Compound; Case; Theory; Remark; Result
ferroelectric LiNbO3; Ca_{Li}, atoms exchanged with reservoirs of the pure elements; rev-vdW-DF2 with HSE06 band edges; not checked against measurements; "energy of defect formation with the Fermi level at the gap centre -2.44 eV; equilibrium charge state for a mid-gap Fermi level 1 e"
gaseous Sb(vinyl); name: vinylantimony; binary-encounter-Bethe (BEB) theory on G0W0 levels//ωB97X-D3(BJ); not checked against measurements; electron impact energy at maximum σ_ion 58 eV
β-Si3N4(10-10) with 4.5 NH2/nm² and 4.5 NH/nm²; band of the antisymmetric N-H stretch of hydrogen-bonded NH2 bonded to Si (one mode per cell) at the reacting site after the step N-H* + HfCl4 → N-HfCl3* + HCl, A_cell = 1.3 nm²; r2SCAN+rVV10; "not checked against measurements; the product may have lower forms"; out-of-plane IR intensity per cell 0.3 km/mol
silicon-rich amorphous SiN:H containing 13 at.% hydrogen (modeled as Si52N56H16); one Ar atom, at one cell's bottleneck, in a ring of 6 Si and 4 N atoms, centred 1.06 Å from the nearest atom of the undisturbed glass, closest contact Ar to H 2.13 Å; rev-vdW-DF2 on r2SCAN+rVV10 geometries; "not checked against measurements; the glass is a bond-switching model"; "percolation barrier for permeation through the glass, measured from the free gas 5.31 eV; bottleneck energy of the easiest diffusion path through the glass, relative to the most stable site 4.90 eV"